First-principles data

clean (100)-oriented TiN surface, MoCl5 adsorbed on a full inhibitor layer of pyridine (bound by pyridine → C5H4N* + ½ H2; 4.5 per nm²), less one molecule per cell,, 1.78 nm² cell by r2SCAN+rVV10 => nearest-neighbor distance from the molecule's Mo to inhibitor C 2.62 Å, shortest distance from the molecule's Cl to the surface's Ti 2.44 Å, precursor Mo height above the top non-hydrogen atom of the undisturbed layer -0.3 Å, sum of the Bader net atomic charges over the adsorbed molecule -1.55 e
bare W(110) slab, MoCl5 adsorbed on a full inhibitor layer of acetic acid (bound by AcOH → C2H3O2* + ½ H2; 7.4 per nm²), 1.48 nm² cell by r2SCAN+rVV10 (remark: the adsorbed precursor is ionized, so this holds only at about one per cell) => nearest-neighbor distance from the molecule's Mo to inhibitor C 3.39 Å, precursor Mo height above the top non-hydrogen atom of the undisturbed layer 3.3 Å, sum of the Bader net atomic charges over the adsorbed molecule -0.81 e